Q: What does MACE-MPA-0 (machine-learned potential) give for WPd₄ (I4/m)?
A: The lowest q = 0 optical phonon frequency ν_opt (minus sign if imaginary) is 95.11 1/cm.

Q: What does optB86b-vdW give for Al5PBi2Sb2 (Imm2) (remark: doubtful: it includes the strain energy of another functional's geometry)?
A: The E_f is -0.10 eV atom⁻¹.

Task: estimate the HSE06 hybrid DFT result for HfAu₅Al₄ (P4/mmm) (at the lattice parameters of HfIr₅Al₄).
Answer: calculated bandgap energy 0.00 eV

Q: What does GGA-PBEsol give for RbCsHgTe (F-43m)?
A: The bulk elastic modulus is 14 GPa.

Task: estimate the optB88-vdW result for BaAl2S4 (I422).
Answer: Debye temperature from elastic wave velocities 301.6 K

Task: estimate the GGA-PBEsol result for Zn₃Se₂Te (C222).
Answer: Voigt–Reuss–Hill shear modulus 31.98 GPa, Young's modulus (Voigt–Reuss–Hill average) 82.60 GPa, νH 0.291, isotropic aggregate VP 4.216 km s⁻¹ and S-wave velocity of the polycrystalline material 2.288 km s⁻¹

Task: estimate the GGA-PBEsol result for In₆AlSb₇ (R3m).
Answer: Voigt–Reuss–Hill shear modulus 21.37 GPa, Young's modulus (Voigt–Reuss–Hill average) 55.16 GPa, C11 76.21 GPa, C12 30.01 GPa, C13 25.32 GPa and C33 81.38 GPa

Q: What does r2SCAN meta-GGA give for ScPt₆Al (P4/mmm)?
A: The calculated bandgap energy is 0.00 eV.

Task: estimate the rev-vdW-DF2 result for TlNbOBr₄ (C2) (at a pressure of 3 GPa).
Answer: calculated Eg^dir 1.100 eV

Q: What does GFN1-xTB (tight binding) give for In₂AlP₂As (I4̄m2) ((001)-plane biaxial strain: -1.6%)?
A: The cell volume per atom is 24.5 Å³/atom.

Q: What does rMS-RPBEl give for HfZn₂Ga (F222)?
A: The cell volume per atom is 16.6 Å³/atom.

Q: What does r2SCAN meta-GGA give for HgPbTe2 (P-4m2)?
A: The calculated bandgap energy is 0.15 eV.

Task: estimate the GGA-PBEsol result for LaPt₃B (Pm3̄m).
Answer: calculated bandgap energy 0.00 eV

Q: What does AM05 give for Mo₃Ir₂Cu₃ (Amm2) (remark: doubtful: it includes the strain energy of another functional's geometry)?
A: The E_f is 0.15 eV atom⁻¹.

Q: What does GGA-PBEsol give for ordered PtS₁.₇₅Te₀.₂₅ (R3m) (at the lattice parameters of Mo₄S₇Te) (remark: without LO-TO splitting)?
A: The highest phonon wavenumber at q = 0 (without LO–TO splitting) is 361 1/cm.

Task: estimate the HSEsol result for CuScAl₄O₈ (R3m).
Answer: me* 0.43 m_0